Simulation summary

| formula | space group | theory | remark | formation energy [eV atom⁻¹] |
|---|---|---|---|---|
| MgAg$_2$Sc | Fm-3m | LDA | doubtful: it includes the strain energy of another functional's geometry | -0.30 |
| Al$_2$DyLaO$_6$ | R32 | SevenNet-0 (machine-learned potential) | - | -3.33 |